First-principles data

Q: What does PBEsol, harmonic give for InThF7 (Pmmm)?
A: The lowest optical phonon at Γ (negative if imaginary) by PBEsol is 35 cm⁻¹, the highest phonon at Γ without the LO shift by PBEsol is 611 cm⁻¹, the lowest phonon among the waves that double the cell (negative if imaginary) by PBEsol is -76 cm⁻¹, the most imaginary phonon (negative, or 0 if there is none) by PBEsol is -76 cm⁻¹ and the top of the phonon spectrum by PBEsol is 651 cm⁻¹.

Task: estimate the DD-r²SCANH with spin-orbit coupling result for Cd3 Cs1 Li1 O4 (Cm).
Answer: calculated band gap 3.05 eV

Q: What does PBE give for Gd2S3 (P42/nmc)?
A: The net moment is 0.00 μB per atom.

Q: What does PBE give for A15 Nb3Ir?
A: The energy of formation is -0.43 eV per atom.